Simulation summary

- monoclinic gallium oxide, Zn$_\text{Ga}$-Ca$_\text{Ga}$ complex: DFT-HSE06 (remark: the host may rearrange around Ca_Ga–Zn_Ga(+1)) complex binding energy (energy cost of separating the pair) for Fermi level at the host's own trapped hole's level 0.03 eV
- α-Al2O3 (R-3c), N on O's site next to Y on Al's site: DFT-r2SCAN complex binding energy (energy cost of separating the pair) for N$_\text{O}^{+1}$ + Y$_\text{Al}^{0}$ -> (N$_\text{O}$-Y$_\text{Al}$)$^{+1}$ 0.42 eV, complex binding energy (energy cost of separating the pair) for N$_\text{O}^{0}$ + Y$_\text{Al}^{0}$ -> (N$_\text{O}$-Y$_\text{Al}$)$^{0}$ 0.11 eV, complex binding energy (energy cost of separating the pair) for N$_\text{O}^{-1}$ + Y$_\text{Al}^{0}$ -> (N$_\text{O}$-Y$_\text{Al}$)$^{-1}$ -0.23 eV